r²SCAN gives ziesite (copper(II) pyrovanadate) a nearest neighbours (V–O) of 1.65 Å and a nearest neighbours (Cu–O) of 1.90 Å.
r²SCAN gives hexagonal Li2O2 (space group P63/mmc) a nearest neighbours (O–O) of 1.53 Å and a nearest neighbours (Li–O) of 1.95 Å.
r²SCAN gives AgBi₂RhO₆ (space group R3, No. 146) a nearest neighbours (Rh–O) of 1.99 Å, a nearest neighbours (Bi–O) of 2.18 Å and a nearest neighbours (Ag–O) of 2.28 Å.
r²SCAN gives B8 aluminium phosphide a nearest neighbours (Al–P) of 2.52 Å.
r²SCAN predicts that HfTi₂Sb (space group Cmcm, No. 63) has a nearest neighbours (Ti–Ti) of 2.79 Å, a nearest neighbours (Ti–Sb) of 2.87 Å and a nearest neighbours (Hf–Sb) of 2.91 Å.
r²SCAN+rVV10 predicts that WMo₂Te₂Se₄ (space group P3m1, No. 156) has a nearest neighbours (Mo–Se) of 2.54 Å, a nearest neighbours (W–Se) of 2.55 Å and a nearest neighbours (Mo–Te) of 2.69 Å.
r²SCAN gives Ba₃Lu₂O₇ (space group I4/mmm, No. 139) a nearest neighbours (Lu–O) of 2.14 Å and a nearest neighbours (Ba–O) of 2.59 Å.
r²SCAN+U gives NiAsO₃ (space group P1, No. 1) a nearest neighbours (As–O) of 1.67 Å and a nearest neighbours (Ni–O) of 1.99 Å.
r²SCAN predicts that MgIn2S4 (space group Fd-3m) has a nearest neighbours (Mg–S) of 2.47 Å and a nearest neighbours (In–S) of 2.63 Å.
r²SCAN predicts that LiMgVO₄ (space group Cmcm, No. 63) has a nearest neighbours (V–O) of 1.68 Å, a nearest neighbours (Li–O) of 1.93 Å and a nearest neighbours (Mg–O) of 2.07 Å.
r²SCAN+U gives MnF₂ (manganese difluoride) (space group Pbcn, No. 60) a nearest neighbours (Mn–F) of 2.08 Å.
r²SCAN predicts that SrZr4(AsO4)6 (space group R-3) has a nearest neighbours (As–O) of 1.67 Å, a nearest neighbours (Zr–O) of 2.02 Å and a nearest neighbours (Sr–O) of 2.60 Å.
r²SCAN+U predicts that Ba₂CoO₄ (space group P2₁/c, No. 14) has a nearest neighbours (Co–O) of 1.77 Å and a nearest neighbours (Ba–O) of 2.60 Å.
r²SCAN+U gives SrCaMnGaO5 (space group C2) a nearest neighbours (Ga–O) of 1.82 Å, a nearest neighbours (Mn–O) of 1.91 Å, a nearest neighbours (Ca–O) of 2.32 Å and a nearest neighbours (Sr–O) of 2.48 Å.
r²SCAN+U predicts that MgFeGaO4 (space group Imma) has a nearest neighbours (Mg–O) of 1.97 Å, a nearest neighbours (Ga–O) of 2.00 Å and a nearest neighbours (Fe–O) of 2.03 Å.
r²SCAN gives MgCd₃O₄ (space group P4̄3m, No. 215) a nearest neighbours (Mg–O) of 1.98 Å and a nearest neighbours (Cd–O) of 2.20 Å.
r²SCAN+rVV10 gives CuAlTe2 (space group Pm) a nearest neighbours (Cu–Te) of 2.63 Å and a nearest neighbours (Al–Te) of 2.64 Å.
r²SCAN predicts that KCuPO₄ (potassium copper phosphate) (space group Cmce, No. 64) has a nearest neighbours (P–O) of 1.50 Å, a nearest neighbours (Cu–O) of 1.91 Å and a nearest neighbours (K–O) of 2.63 Å.
r²SCAN predicts that KSn(SO₄)F (space group P1̄, No. 2) has a nearest neighbours (S–O) of 1.46 Å, a nearest neighbours (Sn–F) of 2.06 Å and a nearest neighbours (K–O) of 2.69 Å.
r²SCAN gives BaPd₂As₂ (space group I4/mmm, No. 139) a nearest neighbours (Pd–As) of 2.54 Å and a nearest neighbours (Ba–As) of 3.41 Å.
r²SCAN+rVV10 predicts that cubic sodium selenoantimonate has a nearest neighbours (Sb–Se) of 2.49 Å and a nearest neighbours (Na–Se) of 3.05 Å.
r²SCAN+rVV10 gives SrGaAlSe₄ (space group P4/nbm, No. 125) a nearest neighbours (Al–Se) of 2.40 Å, a nearest neighbours (Ga–Se) of 2.42 Å and a nearest neighbours (Sr–Se) of 3.26 Å.
r²SCAN gives ThCu₂P₂ (space group P3̄m1, No. 164) a nearest neighbours (Cu–P) of 2.38 Å and a nearest neighbours (Th–P) of 2.90 Å.
r²SCAN predicts that V3S5 (space group P-1) has a nearest neighbours (V–S) of 2.31 Å.